Computed values

r²SCAN on HSE06 geometries gives interstitial N in α-quartz SiO2 (P3221) (charge -2, spin 1/2, about C1 symmetry, nucleus: O with 2 Si at 1.59 to 1.62 Å, 3.1 Å from the atom with the most spin) (remark: this charge is never the stable one; in a test radical the isotropic part was over 25% off the all-electron value) an isotropic ¹⁷O hyperfine coupling a of -3.65 MHz and an axial ¹⁷O hyperfine coupling b (A∥ = a + 2b) of -0.81 MHz.
DFT-HSE06 predicts that a Fe substitutional on Hf in m-hafnia (charge +2, spin 3, about C1 symmetry, nucleus: O with 1 Fe at 2.21 Å and 2 Hf at 2.22 to 2.26 Å, 2.21 Å from the atom with the most spin) (remark: a lower, rearranged state exists) has an isotropic ¹⁷O hyperfine coupling a of -16.6 MHz, an axial ¹⁷O hyperfine coupling b (A∥ = a + 2b) of -20.0 MHz, a quadrupole coupling eQVzz/h of ¹⁷O of -14.0 MHz, a field-gradient asymmetry η of 0.16, a net spin on the atom (in its Voronoi cell) of 0.956 electrons and a net s spin on the atom (in its PAW sphere) of 0.019 electrons.